Computed values

crystal & case & functional & remark & result \\
\hline
tmeda adsorbed on Co/Si-terminated CoSi(100) precovered with 15.4 Si per nm² & 1.56 nm² cell, tmeda: tetramethylethylenediamine & optB88-vdW//rev-vdW-DF2 & the same calculation in rev-vdW-DF2 missed its lab check on clean surfaces; the surface itself rearranges; an adsorbed state may be short-lived; the layer is metastable & ΔE_ads (negative for stable adsorption) -1.49 eV \\
Si2Cl6/α-quartz SiO2(0001), geminal silanol density 9.7 nm⁻² & molecular adsorption, coverage 0.70 nm⁻² & HSE06-D3//r²SCAN+rVV10 & the same calculation in r2SCAN+rVV10 missed its lab check & binding energy to the surface (negative if bound) -0.58 eV \\
SnCl4 on β-Si3N4(0001) with surface coverages of 6.0 NH2/nm² and 6.0 NH/nm² & molecular adsorption, coverage 0.67 nm⁻² & RPBE-D3//r²SCAN+rVV10 & not checked against measurements & binding energy to the surface (negative if bound) -1.02 eV \\
C6H6 adsorbed on the Mo(110) surface & - & rev-vdW-DF2 & this method missed its lab check & ΔE_ads (negative for stable adsorption) -2.52 eV; formation energy with CH4(g) and H2(g) as reference states 3.85 eV \\
RhCp(CO)2 adsorbed on Si-terminated MnP-type RhSi(011) (axes b < a < c) & - & optB88-vdW//rev-vdW-DF2 & the same calculation in rev-vdW-DF2 missed its lab check; some starts fell apart, so it may be short-lived & ΔE_ads (negative for stable adsorption) -2.02 eV; ΔE_form (ref. Rh(s), CH4(g), H2O(g), H2(g)) 7.96 eV \\
C2H4 on bare tetragonal rutile SnO2(110) & molecular adsorption, coverage 0.78 nm⁻² & rev-vdW-DF2//r²SCAN+rVV10 & depends on the slab's thickness & binding energy to the surface (negative if bound) -1.45 eV \\
AlEt3 adsorbed on Si(110), with one H on each top Si atom & molecular adsorption, coverage 0.80 nm⁻² & r²SCAN+rVV10 & not checked against measurements; counts from the monomer, though the vapour can be largely dimers & binding energy to the surface (negative if bound) -0.60 eV \\
atomic Cl adsorbed on Al-terminated RuAl(100) precovered with 5.6 CH3 per nm² & 1.07 nm² cell & RPBE//rev-vdW-DF2 & the same calculation in rev-vdW-DF2 missed its lab check on clean surfaces & ΔE_ads (negative for stable adsorption) -3.21 eV; coverage-induced change in adsorption energy from the clean surface (positive if weaker) 0.70 eV \\
acetic acid adsorbed on hydroxylated monoclinic HfO2(-111), with 2.3 terminal OH and 2.3 bridging OH per nm² & molecular adsorption, coverage 0.76 nm⁻² & r²SCAN+rVV10 & not checked against measurements; at best metastable, as a reacted form is lower in r2SCAN+rVV10 & binding energy to the surface (negative if bound) -1.68 eV \\
(benzene)(1,3-cyclohexadiene)ruthenium adsorbed on bare RuO2(110) & molecular adsorption, coverage 0.85 nm⁻² & vdW-DF2 & the same calculation in r2SCAN+rVV10 missed its lab check; partly dissociated, with a bond stretched by over 18%; at best metastable, as a reacted form is lower in r2SCAN+rVV10 & binding energy to the surface (negative if bound) -1.99 eV \\
H2 adsorbate on Ru(10-15) precovered with ethylcyclopentadienyl at an areal density of 2.4 nm⁻² & supercell area of 1.69 nm² & RPBE//rev-vdW-DF2 & the same calculation in rev-vdW-DF2 missed its lab check on clean surfaces; it may split as it lands & ΔE_ads (negative for stable adsorption) -0.10 eV \\
P(OMe)3 adsorbed on hydroxylated α-Al2O3(0001), with 15.3 bridging OH per nm² & molecular adsorption, coverage 0.73 nm⁻² & HSE06-D3//r²SCAN+rVV10 & not checked against measurements & binding energy to the surface (negative if bound) -0.89 eV \\